Simulation summary

r²SCAN+rVV10 gives monoclinic MoNbW₂C₂ (Pm, #6) a volume of 12.8 Å^3/atom. mBEEF gives trigonal CTi₂ (P3̄m1, #164) a volume of 13.0 Å^3/atom.